First-principles data

Compound & Space group & System & Method & Longest S–X distance (X = first-shell neighbor) [angstrom] & ΔV/V [%] \\
\hline
Y6C3Se2S & C2/m & at 4.5 GPa & r2SCAN & 2.831 & -3.876 \\